Computed values

hafnium zirconate (space group Pc), oxygen–zirconium divacancy, O position, neighbour shell 2 Hf + 1 Zr averaging 2.11 Å, spin moment 0 μB at q = +2, 1 μB at q = +1, metastable at q = +2; DD-r²SCAN (remark: a lower electronic state was found; such values missed their lab check); E$_{em}$ for electron capture at q = +2 (vertical, if radiative) 0.80 eV
amorphous In-Ga-O with In:Ga = 1:5, In atom (bonded to 4 O at 2.01 to 2.07 Å), defect-free quenched configuration #7; r2SCAN (remark: such values missed their lab check, which had only other elements; a learned potential made the glass; the sign means little, as η is near 1); QCC C_Q for In-115 302 MHz; η$_{Q}$ 1